DFT results

PET-OMat-S (machine-learned potential) gives CuAlSn (F-43m) a heat of formation of 0.0 eV/atom.
OFR2 gives MgYPdRh (F-43m) a heat of formation of -0.7 eV/atom.
HSE predicts that ordered Sn0.5Ge0.5 (C2/m) (remark: doubtful: it includes the strain energy of another functional's geometry) has a heat of formation of 0.2 eV/atom.
OFR2 gives Ti2V (Cmcm) a heat of formation of 0.1 eV/atom.
r²SCAN predicts that BaZnOSe (P3m1) has a heat of formation of -1.9 eV/atom.
RPA@r²SCAN predicts that YScAl2N4 (P4mm) has a heat of formation of -1.5 eV/atom.
PET-OMAD-S (machine-learned potential) predicts that NbRuMo4 (Cmm2) has a heat of formation of 0.1 eV/atom.
r²SCAN predicts that ZnGa2Te4 (R-3m) (remark: doubtful: it includes the strain energy of another functional's geometry) has a heat of formation of -0.4 eV/atom.
GGA-PBEsol gives CaRhGa (P4/nmm) a heat of formation of -0.7 eV/atom.
PET-MAD-S 1.6+D3(BJ) (machine-learned potential) gives CsRbKSb (F-43m) a heat of formation of -0.6 eV/atom.
LDA predicts that ordered Zn2Ga0.5Al0.5 (Pmmm) (remark: doubtful: it includes the strain energy of another functional's geometry) has a heat of formation of 0.0 eV/atom.
HSE gives SrAgSn (P63/mmc) a heat of formation of -0.5 eV/atom.
r²SCAN predicts that MgGeN2 (R3m) (remark: doubtful) has a heat of formation of -0.5 eV/atom.
GGA-PBEsol gives Hg2Cd3S3Te2 (R3m) a heat of formation of -0.4 eV/atom.
r²SCAN+D3(BJ) predicts that Zn2GaAl2 (P-3m1) has a heat of formation of 0.2 eV/atom.
r²SCAN+rVV10 gives Hf3SnSe8 (P-3m1) (remark: doubtful: it includes the strain energy of another functional's geometry) a heat of formation of -1.2 eV/atom.
HSE predicts that TaMo4W (Amm2) has a heat of formation of -0.1 eV/atom.
LAK gives Ca3In3S3I2Cl (Cm) (remark: doubtful: it includes the strain energy of another functional's geometry) a heat of formation of -1.6 eV/atom.
HSE gives In2AsAlSb4 (Pm) (remark: doubtful: it includes the strain energy of another functional's geometry) a heat of formation of -0.1 eV/atom.
GGA-PBEsol predicts that BeBiO3 (R3) has a heat of formation of -1.4 eV/atom.
AM05 gives Cu4TiTe2S2 (Fmm2) a heat of formation of -0.3 eV/atom.
LDA gives Sr2Au4ZnAgAl4 (C2/m) (remark: doubtful: it includes the strain energy of another functional's geometry) a heat of formation of -0.5 eV/atom.
mBEEF gives AuAlS2 (P2/c) (remark: doubtful: it includes the strain energy of another functional's geometry) a heat of formation of -0.8 eV/atom.
GGA-PBEsol predicts that Ga3AlPAs3 (R3m) has a heat of formation of -0.4 eV/atom.
GAM predicts that W2NbIr (Ama2) has a heat of formation of -0.1 eV/atom.
HSE predicts that InBAl2Sb4 (I-4) has a heat of formation of 0.0 eV/atom.
HSE predicts that ScAgSSe (R3m) has a heat of formation of -1.4 eV/atom.
LDA predicts that Sr2CuAg (P4/mmm) has a heat of formation of -0.1 eV/atom.
r²SCAN predicts that Hg3Al3S3I2Br (P31m) has a heat of formation of -0.8 eV/atom.
SevenNet-l3i5+D3(BJ) (machine-learned potential) gives K2CaI4 (C2/m) (remark: doubtful: it relaxed to a cell whose proportions differ from the given one's by over 8%) a heat of formation of -1.8 eV/atom.
PET-OMAD-S (machine-learned potential) gives Ca6SeS5 (C2/m) a heat of formation of -2.2 eV/atom.
LDA predicts that WCoPt (Imm2) has a heat of formation of -0.2 eV/atom.